Compound, Space group, System, Method, Result
In3Ga3Sb2P4, "Cm, No. 8", (001) plane strained biaxially by +1.6%, GGA-PBEsol, wavenumber of the lowest-lying optical phonon at the Brillouin zone centre (negative if imaginary) 32.34 cm^-1
2H-ScCuO2, "P63/mmc, No. 194", uniaxial [1-100] strain of -3%, GGA-PBEsol, wavenumber of the lowest-lying optical phonon at the Brillouin zone centre (negative if imaginary) 50.68 cm^-1; one-third of the trace of the high-frequency dielectric tensor 6.171; polarization-averaged long-wavelength refractive index 2.484
NaCaAsO4, "I-4, No. 82", -, SevenNet-0 (machine-learned potential), wavenumber of the lowest-lying optical phonon at the Brillouin zone centre (negative if imaginary) 117.7 cm^-1
Sc2In2S, R-3m, -, SevenNet-l3i5 (machine-learned potential), wavenumber of the lowest-lying optical phonon at the Brillouin zone centre (negative if imaginary) 35.11 cm^-1
1T-titanium disulfide, -, shear strain of +2.4% between the [1-100] and [11-20] directions, HSE06+D3(BJ), wavenumber of the lowest-lying optical phonon at the Brillouin zone centre (negative if imaginary) 145.3 cm^-1
PtCuAgSb, "F-43m, No. 216", -, HSE, wavenumber of the lowest-lying optical phonon at the Brillouin zone centre (negative if imaginary) 81.01 cm^-1
MgZr3N, "Pm-3m, No. 221", -, N12, wavenumber of the lowest-lying optical phonon at the Brillouin zone centre (negative if imaginary) 201.9 cm^-1
In5PBi2Sb2, "R3m, No. 160", -, r²SCAN, wavenumber of the lowest-lying optical phonon at the Brillouin zone centre (negative if imaginary) 20.67 cm^-1
In4SSe3Te2, R3m, -, r²SCAN+D3(BJ), wavenumber of the lowest-lying optical phonon at the Brillouin zone centre (negative if imaginary) -62.33 cm^-1
W3Ta8Mo, Immm, at 4 GPa, PET-OMAD-S (machine-learned potential), wavenumber of the lowest-lying optical phonon at the Brillouin zone centre (negative if imaginary) 85.10 cm^-1
ZnSnCl6, "R-3, No. 148", using the CdSnCl6 cell parameters, GGA-PBEsol, wavenumber of the lowest-lying optical phonon at the Brillouin zone centre (negative if imaginary) 48.13 cm^-1
BaVPO6, P312, -, r²SCAN, wavenumber of the lowest-lying optical phonon at the Brillouin zone centre (negative if imaginary) -104.1 cm^-1; one-third of the trace of the high-frequency dielectric tensor 4.303; polarization-averaged long-wavelength refractive index 2.074
Ba2ZnO3, "Pnma, No. 62", -, r²SCAN, wavenumber of the lowest-lying optical phonon at the Brillouin zone centre (negative if imaginary) 49.50 cm^-1
WRuCu2, "I-4m2, No. 119", -, GGA-PBEsol, wavenumber of the lowest-lying optical phonon at the Brillouin zone centre (negative if imaginary) 142.7 cm^-1
double perovskite Ba2ScSbO6, -, "(001) in-plane biaxial strain of +2.25%, no out-of-plane cell relaxation", N12, wavenumber of the lowest-lying optical phonon at the Brillouin zone centre (negative if imaginary) 100.3 cm^-1; one-third of the trace of the high-frequency dielectric tensor 4.432; polarization-averaged long-wavelength refractive index 2.105; optical birefringence (extraordinary minus ordinary) 0.006
LiCuSc2Se4, I-42m, +5.4% shear strain between [100] and [001], r²SCAN, wavenumber of the lowest-lying optical phonon at the Brillouin zone centre (negative if imaginary) 59.77 cm^-1; one-third of the trace of the high-frequency dielectric tensor 6.252; polarization-averaged long-wavelength refractive index 2.500